crystal	functional	remark	result
ZnO(10-10) contacted by Ni2B	r²SCAN with HSE06 band edges	this method failed its lab check	n-type SBH -0.05 eV; p-type SBH 2.55 eV
Hf3Nb/a-ZrO2	DFT (r2SCAN)	a learned potential made the glass	electrode work function (WF) after interface cleavage 3.565 eV; work of separation with slabs frozen at the interface geometry 4.293 J m-2